## Hf₅InPt₄ (C2/m, monoclinic)
HSEsol results
cell volume per atom: 20.6 A^3/atom